First-principles data

HSE06 hybrid DFT run on monoclinic HfO₂, defect pair of substitutional magnesium on the hafnium site and substitutional titanium on the hafnium site, charge -1, spin 1/2, about C1 symmetry, nucleus: O with 2 Hf at 2.01 to 2.02 Å and 1 Mg at 2.09 Å, 2.7 Å from the atom with the most spin (remark: this charge is never the stable one) finished: Fermi contact hyperfine coupling a_iso of ¹⁷O = -7.56 MHz, ¹⁷O anisotropic HFCC A_aniso (A∥ = A_iso + 2A_aniso) = -7.59 MHz, ¹⁷O NQCC = 1.23 MHz, EFG asymmetry (Vxx − Vyy)/Vzz = 0.19, Voronoi spin population of the atom = 0.042 electrons, l = 0 projected spin population in the atom's PAW sphere = 0.001 electrons